First-principles data

Al (Fm-3m, cubic), cleavage fracture on a (111) plane decorated with Pb_Al substitutional defects, Pb coverage 3.63 atoms nm⁻² or 1 per 4 primitive 1×1 cells, no net cell charge, cleavage through a 2.30 Å interlayer gap / r2SCAN+rVV10 on r2SCAN geometries (remark: not checked against measurements) / change in unrelaxed cleavage energy per Pb atom with respect to the pristine crystal -1.02 eV / critical stress σc for rigid cleavage, estimated at the r²SCAN peak-stress opening 8.86 GPa / peak traction change Δσ_max/σ_max,0 relative to the pure crystal (estimated at the r²SCAN peak opening) -36.7 %